Computed values

When CaCoCu4O6 (Pmm2) is calculated with PBEsol+SOC, the calculated bandgap energy is 0.00 eV.